| Crystal | Space group | Case | Method | Remark | Surface formation energy [J m-2] |
|---|---|---|---|---|---|
| C14 TiZn2 | P63/mmc | (10-10) surface, 8.6 Å film | PET-OMat-S (machine-learned potential) | - | 1.45 |
| (100)-oriented Hf$_{2}$WGa$_{2}$ surface | P4/mbm, No. 127 | 13.8 Å thick film | r²SCAN+rVV10 | doubtful: it includes the strain energy of another functional's geometry | 2.87 |
| (100)-oriented La$_{3}$Pt$_{3}$Ni surface | Imm2, No. 44 | 10.1 Å thick film | PET-OMat-S (machine-learned potential) | - | 0.96 |
| (100)-oriented Zn$_{2}$Cr$_{3}$O$_{8}$ surface | C2/m, No. 12 | 4.7 Å thick film | rMS-RPBEl | doubtful: it includes the strain energy of another functional's geometry | 0.48 |
| PdCuZnAl | P4mm | (110) surface, 12.9 Å film | rev-vdW-DF2 | doubtful: it includes the strain energy of another functional's geometry | 1.30 |
| Fe5Si | P-3m1 | (10-10) surface, 6.8 Å film | MACE-MPA-0 (machine-learned potential) | - | 2.61 |
| (0001)-oriented Pt$_{2}$Te surface | P6$_{3}$/mmc, No. 194 | 13.0 Å thick film | rVV10 | - | 1.98 |
| (110)-oriented ScV$_{4}$Ru$_{5}$ surface | P4/mmm, No. 123 | 6.4 Å thick film | HSE06 | doubtful: it includes the strain energy of another functional's geometry | 2.37 |